LuScV2O8 in I-4 / HSE06 / ScVO₄–LuVO₄ mixing energy (I41/a endmembers as reference): 7.354 meV per atom